{"formula": "In₂IBr", "sg": "P-1", "xc": "PET-OMat-S+D3(BJ) (machine-learned potential)", "shear modulus (Hill average) [GPa]": 5.03, "Young's modulus (Hill average) [GPa]": 13.45, "Poisson's ratio (Hill average)": 0.339}